Task: estimate the r2SCAN result for Sc3InS6 (R3) (at 300 K).
Answer: lattice thermal conductivity 2.9 W/(m·K), lattice contribution to thermal conductivity in the isotopically pure limit 2.9 W/(m·K), lattice contribution to the thermal conductivity with 100 nm grains 1.9 W/(m·K), phonon thermal diffusivity D$_{ph}$ 1.6 mm²/s, constant-volume heat capacity 1.75 MJ/(m³ K) and heat-capacity-weighted anharmonic linewidth-to-frequency ratio in percent 2.3

Task: estimate the r2SCAN+rVV10 result for Cd$_2$Ge$_2$As$_3$P (C2) (temperature: 300 K).
Answer: κ$_{ph}$ ∥ a 6.8 W/(m·K), lattice thermal conductivity κ$_l$ in the b direction 7.3 W/(m·K) and lattice thermal conductivity along the c axis 7.2 W/(m·K)

Q: What does r2SCAN+U give for FeCO3 (C2/c) (at 600 K)?
A: The κ$_{ph}$ ∥ a is 4.1 W/(m·K), the lattice thermal conductivity κ$_l$ in the b direction is 3.7 W/(m·K) and the lattice thermal conductivity along the c axis is 3.7 W/(m·K).

Q: What does r2SCAN give for diplatinum silicide (I4/mmm) (temperature: 600 K) (remark: metallic, and in good metals electrons carry most of the heat; by r2SCAN, their part is 170 W/(m K) at 300 K; the lattice part leaves out scattering by electrons, so may be too high)?
A: The κ$_{ph}$ ∥ a is 9.8 W/(m·K), the lattice thermal conductivity κ$_l$ in the b direction is 9.8 W/(m·K) and the lattice thermal conductivity along the c axis is 3.7 W/(m·K).

Task: estimate the r2SCAN result for tetragonal double perovskite barium holmium tantalate (temperature: 300 K).
Answer: lattice thermal conductivity 2.4 W/(m·K), lattice contribution to thermal conductivity in the isotopically pure limit 2.4 W/(m·K), lattice contribution to the thermal conductivity with 100 nm grains 2.3 W/(m·K), phonon thermal diffusivity D$_{ph}$ 1.0 mm²/s, constant-volume heat capacity 2.31 MJ/(m³ K) and heat-capacity-weighted anharmonic linewidth-to-frequency ratio in percent 4.7

Q: What does r2SCAN give for YAP (yttrium orthoaluminate) (temperature: 300 K)?
A: The lattice thermal conductivity is 11 W/(m·K), the lattice contribution to thermal conductivity in the isotopically pure limit is 11 W/(m·K), the lattice contribution to the thermal conductivity with 100 nm grains is 6.5 W/(m·K), the phonon thermal diffusivity D$_{ph}$ is 3.9 mm²/s, the constant-volume heat capacity is 2.94 MJ/(m³ K) and the heat-capacity-weighted anharmonic linewidth-to-frequency ratio in percent is 1.5.
In experiments on YAlO3 (Pnma), the thermal conductivity is 11 W/(m K) (orthorhombic).

Q: What does r2SCAN give for MgV4S8 (F-43m) (at 600 K)?
A: The lattice thermal conductivity is 4.5 W/(m·K), the lattice contribution to thermal conductivity in the isotopically pure limit is 4.5 W/(m·K), the lattice contribution to the thermal conductivity with 100 nm grains is 2.9 W/(m·K), the phonon thermal diffusivity D$_{ph}$ is 2.1 mm²/s, the constant-volume heat capacity is 2.17 MJ/(m³ K) and the heat-capacity-weighted anharmonic linewidth-to-frequency ratio in percent is 2.3.

Task: estimate the r2SCAN+U result for La$_2$CoHfO$_6$ (P2$_1$/c) (temperature: 300 K).
Answer: lattice thermal conductivity 3.8 W/(m·K), lattice contribution to thermal conductivity in the isotopically pure limit 3.8 W/(m·K), lattice contribution to the thermal conductivity with 100 nm grains 2.6 W/(m·K), phonon thermal diffusivity D$_{ph}$ 1.5 mm²/s, constant-volume heat capacity 2.59 MJ/(m³ K) and heat-capacity-weighted anharmonic linewidth-to-frequency ratio in percent 2.9

Task: estimate the r2SCAN+rVV10 result for CsNdS2 (R-3m) (at 300 K).
Answer: lattice thermal conductivity 3.4 W/(m·K), lattice contribution to thermal conductivity in the isotopically pure limit 3.5 W/(m·K), lattice contribution to the thermal conductivity with 100 nm grains 2.5 W/(m·K), phonon thermal diffusivity D$_{ph}$ 2.7 mm²/s, constant-volume heat capacity 1.28 MJ/(m³ K) and heat-capacity-weighted anharmonic linewidth-to-frequency ratio in percent 1.7

Q: What does r2SCAN give for TiSnGeO$_6$ (P$\bar{3}$1c) (temperature: 600 K)?
A: The lattice thermal conductivity is 7.1 W/(m·K), the lattice contribution to thermal conductivity in the isotopically pure limit is 7.1 W/(m·K), the lattice contribution to the thermal conductivity with 100 nm grains is 5.0 W/(m·K), the phonon thermal diffusivity D$_{ph}$ is 2.0 mm²/s, the constant-volume heat capacity is 3.61 MJ/(m³ K) and the heat-capacity-weighted anharmonic linewidth-to-frequency ratio in percent is 3.5.

Task: estimate the r2SCAN+U result for NiAsO$_4$ (I4$_1$md) (temperature: 600 K).
Answer: κ$_{ph}$ ∥ a 5.2 W/(m·K), lattice thermal conductivity κ$_l$ in the b direction 5.2 W/(m·K) and lattice thermal conductivity along the c axis 11 W/(m·K)

Task: estimate the r2SCAN result for Ca$_2$MgF$_6$ (P4$_2$/mnm) (temperature: 600 K).
Answer: κ$_{ph}$ ∥ a 2.7 W/(m·K), lattice thermal conductivity κ$_l$ in the b direction 2.7 W/(m·K) and lattice thermal conductivity along the c axis 3.0 W/(m·K)

Task: estimate the r2SCAN+U result for NiPtHfO$_6$ (P4$_2$nm) (temperature: 300 K).
Answer: lattice thermal conductivity 6.8 W/(m·K), lattice contribution to thermal conductivity in the isotopically pure limit 6.8 W/(m·K), lattice contribution to the thermal conductivity with 100 nm grains 4.3 W/(m·K), phonon thermal diffusivity D$_{ph}$ 2.4 mm²/s, constant-volume heat capacity 2.82 MJ/(m³ K) and heat-capacity-weighted anharmonic linewidth-to-frequency ratio in percent 1.4

Q: What does r2SCAN+rVV10 give for Cs$_2$MoSe$_4$ (Pnma) (temperature: 300 K)?
A: The κ$_{ph}$ ∥ a is 0.29 W/(m·K), the lattice thermal conductivity κ$_l$ in the b direction is 0.47 W/(m·K) and the lattice thermal conductivity along the c axis is 0.29 W/(m·K).

Q: What does r2SCAN+U give for Ca$_2$AlCrO$_5$ (Ima2) (temperature: 600 K)?
A: The lattice thermal conductivity is 2.9 W/(m·K), the lattice contribution to thermal conductivity in the isotopically pure limit is 2.9 W/(m·K), the lattice contribution to the thermal conductivity with 100 nm grains is 2.6 W/(m·K), the phonon thermal diffusivity D$_{ph}$ is 0.89 mm²/s, the constant-volume heat capacity is 3.23 MJ/(m³ K) and the heat-capacity-weighted anharmonic linewidth-to-frequency ratio in percent is 4.7.

Q: What does r2SCAN+U give for AgFeO4 (P-1) (at 300 K)?
A: The κ$_{ph}$ ∥ a is 4.2 W/(m·K), the lattice thermal conductivity κ$_l$ in the b direction is 5.5 W/(m·K) and the lattice thermal conductivity along the c axis is 4.9 W/(m·K).

Task: estimate the r2SCAN result for Mg$_2$B$_{24}$C (P$\bar{4}$n2) (temperature: 600 K).
Answer: κ$_{ph}$ ∥ a 4.9 W/(m·K), lattice thermal conductivity κ$_l$ in the b direction 4.9 W/(m·K) and lattice thermal conductivity along the c axis 8.2 W/(m·K)

Q: What does r2SCAN+U give for nickel carbonate (R$\bar{3}$c) (temperature: 300 K)?
A: The κ$_{ph}$ ∥ a is 14 W/(m·K), the lattice thermal conductivity κ$_l$ in the b direction is 14 W/(m·K) and the lattice thermal conductivity along the c axis is 14 W/(m·K).

Q: What does r2SCAN give for ordered Hf$_{0.5}$Ti$_{0.5}$O$_2$ (P1) (temperature: 300 K)?
A: The lattice thermal conductivity is 3.6 W/(m·K), the lattice contribution to thermal conductivity in the isotopically pure limit is 3.7 W/(m·K), the lattice contribution to the thermal conductivity with 100 nm grains is 2.6 W/(m·K), the phonon thermal diffusivity D$_{ph}$ is 1.3 mm²/s, the constant-volume heat capacity is 2.78 MJ/(m³ K) and the heat-capacity-weighted anharmonic linewidth-to-frequency ratio in percent is 2.3.

Q: What does r2SCAN give for orthorhombic CuFe$_2$S$_3$ (temperature: 300 K)?
A: The lattice thermal conductivity is 6.6 W/(m·K), the lattice contribution to thermal conductivity in the isotopically pure limit is 6.7 W/(m·K), the lattice contribution to the thermal conductivity with 100 nm grains is 3.2 W/(m·K), the phonon thermal diffusivity D$_{ph}$ is 3.3 mm²/s, the constant-volume heat capacity is 2.02 MJ/(m³ K) and the heat-capacity-weighted anharmonic linewidth-to-frequency ratio in percent is 2.1.

Task: estimate the r2SCAN result for PtF4 (Fdd2) (at 300 K).
Answer: κ$_{ph}$ ∥ a 3.8 W/(m·K), lattice thermal conductivity κ$_l$ in the b direction 5.2 W/(m·K) and lattice thermal conductivity along the c axis 2.8 W/(m·K)

Q: What does r2SCAN give for YScN$_2$ (R$\bar{3}$m) (temperature: 600 K)?
A: The lattice thermal conductivity is 7.0 W/(m·K), the lattice contribution to thermal conductivity in the isotopically pure limit is 7.0 W/(m·K), the lattice contribution to the thermal conductivity with 100 nm grains is 5.5 W/(m·K), the phonon thermal diffusivity D$_{ph}$ is 2.3 mm²/s, the constant-volume heat capacity is 3.00 MJ/(m³ K) and the heat-capacity-weighted anharmonic linewidth-to-frequency ratio in percent is 4.2.

Task: estimate the r2SCAN+U+rVV10 result for MgNi$_3$F$_8$ (R$\bar{3}$m) (temperature: 300 K).
Answer: lattice thermal conductivity 13 W/(m·K), lattice contribution to thermal conductivity in the isotopically pure limit 14 W/(m·K), lattice contribution to the thermal conductivity with 100 nm grains 9.9 W/(m·K), phonon thermal diffusivity D$_{ph}$ 4.4 mm²/s, constant-volume heat capacity 3.06 MJ/(m³ K) and heat-capacity-weighted anharmonic linewidth-to-frequency ratio in percent 1.4

Task: estimate the r2SCAN result for SrWN$_3$ (C2/m) (temperature: 300 K).
Answer: lattice thermal conductivity 7.9 W/(m·K), lattice contribution to thermal conductivity in the isotopically pure limit 8.0 W/(m·K), lattice contribution to the thermal conductivity with 100 nm grains 5.2 W/(m·K), phonon thermal diffusivity D$_{ph}$ 3.9 mm²/s, constant-volume heat capacity 2.03 MJ/(m³ K) and heat-capacity-weighted anharmonic linewidth-to-frequency ratio in percent 1.7

Q: What does r2SCAN give for CuPdO$_2$ (Pmna) (temperature: 600 K)?
A: The κ$_{ph}$ ∥ a is 24 W/(m·K), the lattice thermal conductivity κ$_l$ in the b direction is 24 W/(m·K) and the lattice thermal conductivity along the c axis is 26 W/(m·K).

Q: What does r2SCAN give for BaPr$_2$CoS$_5$ (I4/mcm) (temperature: 600 K)?
A: The κ$_{ph}$ ∥ a is 0.85 W/(m·K), the lattice thermal conductivity κ$_l$ in the b direction is 0.85 W/(m·K) and the lattice thermal conductivity along the c axis is 0.85 W/(m·K).

Task: estimate the r2SCAN+U result for NaLiNi(PO4)F (P21/c) (at 600 K).
Answer: lattice thermal conductivity 1.6 W/(m·K), lattice contribution to thermal conductivity in the isotopically pure limit 1.6 W/(m·K), lattice contribution to the thermal conductivity with 100 nm grains 1.5 W/(m·K), phonon thermal diffusivity D$_{ph}$ 0.45 mm²/s, constant-volume heat capacity 3.52 MJ/(m³ K) and heat-capacity-weighted anharmonic linewidth-to-frequency ratio in percent 7.9

Task: estimate the r2SCAN result for Ti2Pt2InSb (I-42d) (at 300 K).
Answer: lattice thermal conductivity 14 W/(m·K), lattice contribution to thermal conductivity in the isotopically pure limit 14 W/(m·K), lattice contribution to the thermal conductivity with 100 nm grains 6.2 W/(m·K), phonon thermal diffusivity D$_{ph}$ 6.9 mm²/s, constant-volume heat capacity 1.97 MJ/(m³ K) and heat-capacity-weighted anharmonic linewidth-to-frequency ratio in percent 0.59

Task: estimate the r2SCAN result for Na3BiO4 (P2/c) (at 600 K).
Answer: lattice thermal conductivity 1.6 W/(m·K), lattice contribution to thermal conductivity in the isotopically pure limit 1.6 W/(m·K), lattice contribution to the thermal conductivity with 100 nm grains 1.4 W/(m·K), phonon thermal diffusivity D$_{ph}$ 0.51 mm²/s, constant-volume heat capacity 3.05 MJ/(m³ K) and heat-capacity-weighted anharmonic linewidth-to-frequency ratio in percent 7.5

Task: estimate the r2SCAN+U result for FeSn(BO3)2 (P-1) (at 600 K).
Answer: κ$_{ph}$ ∥ a 7.5 W/(m·K), lattice thermal conductivity κ$_l$ in the b direction 7.1 W/(m·K) and lattice thermal conductivity along the c axis 5.2 W/(m·K)

Task: estimate the r2SCAN result for La$_3$CuO$_2$S$_3$ (Pnma) (temperature: 300 K).
Answer: lattice thermal conductivity 3.0 W/(m·K), lattice contribution to thermal conductivity in the isotopically pure limit 3.0 W/(m·K), lattice contribution to the thermal conductivity with 100 nm grains 2.1 W/(m·K), phonon thermal diffusivity D$_{ph}$ 1.6 mm²/s, constant-volume heat capacity 1.94 MJ/(m³ K) and heat-capacity-weighted anharmonic linewidth-to-frequency ratio in percent 2.6

Task: estimate the r2SCAN result for Nd3FeGaS7 (P63) (at 300 K).
Answer: κ$_{ph}$ ∥ a 0.65 W/(m·K), lattice thermal conductivity κ$_l$ in the b direction 0.65 W/(m·K) and lattice thermal conductivity along the c axis 1.3 W/(m·K)